DFT results

PBEsol predicts that Ga2NSb (space group Pm) has a ⟨d_NN⟩ (Sb site, 4-fold coordination) of 2.826 angstrom.